DFT results

formula & space group & system & theory & remark & specific surface energy [J/m²] \\
\hline
V$_5$Mo$_3$ & #123 & (110) facet, 8.5-Å-thick slab & DFT-HSE06 & doubtful: it includes the strain energy of another functional's geometry & 2.80 \\
Nb$_2$CuSi$_2$ & #71 & (010) facet, 12.9-Å-thick slab & HSE03 & doubtful: it includes the strain energy of another functional's geometry & 2.22 \\
Ca$_3$Pd$_2$Ag & #123 & (110) facet, 7.5-Å-thick slab & BEEF-vdW & doubtful: it includes the strain energy of another functional's geometry & 0.69 \\
PtNi$_4$Cu$_4$ & #139 & (100) facet, 3.8-Å-thick slab & PBEsol+SOC & - & 2.28 \\
Fe5Co & P-3m1 & (11-20) surface, 5.9 Å film & MEAM (force field) & - & 2.36 \\
RhCo$_3$Pt$_2$ & #164 & (10$\bar{1}$0) facet, 9.2-Å-thick slab & PET-OMat-S (machine-learned potential) & - & 2.15 \\
Sr$_2$Zn$_3$ & #64 & (110) facet, 9.9-Å-thick slab & DFT (LDA) & doubtful: it includes the strain energy of another functional's geometry & 0.69 \\
ScHfIr2 & P4/mmm & (110) surface, 11.0 Å film & DFT-r2SCAN & - & 1.95 \\
SrNiAl$_2$ & #166 & (11$\bar{2}$0) facet, 8.3-Å-thick slab & DFT-HSE06 & doubtful: it includes the strain energy of another functional's geometry & 1.09 \\
Au$_2$CuSn$_3$ & #182 & (11$\bar{2}$0) facet, 7.4-Å-thick slab & DFT-PBEsol & - & 0.79 \\
NiAuSn$_2$ & #59 & (001) facet, 9.0-Å-thick slab & SevenNet-l3i5 (machine-learned potential) & - & 0.50 \\
Ag$_3$PTe$_4$ & #31 & (110) facet, 11.3-Å-thick slab & vdW-DF & doubtful: it includes the strain energy of another functional's geometry & 0.15 \\